Within r2SCAN+rVV10, the reaction Ru(EtCp)2 → RuC14H17* + H* (Ru(EtCp)2 = bis(ethylcyclopentadienyl)ruthenium) at a full inhibitor layer of aniline (bound by aniline → C6H6N* + H*; 1.4 per nm²), less one molecule per cell, on dried amorphous SiO2, with strained, exposed Si and 1.4 free OH per nm² (1.45 nm² cell) (remark: not checked against measurements; one patch of a glass that a learned potential made; the slab has a lower form) is found to have a reaction energy (from the separated reactants to the adsorbed products) of -2.12 eV.
Within rev-vdW-DF2//r2SCAN+rVV10, the reaction O-H* + Ru(dmbd)(CO)3 → O-Ru(CO)3(dmbd·H)* (Ru(dmbd)(CO)3 = tricarbonyl(2,3-dimethylbutadiene)ruthenium) on hydroxylated w-ZnO(0001) with 5.6 bridging OH nm⁻² (1.08 nm² of surface per supercell) (remark: not checked against measurements; the polar slab has an unscreened field) is found to have a reaction energy (from the separated reactants to the adsorbed products, with the surface annealed) of -0.70 eV.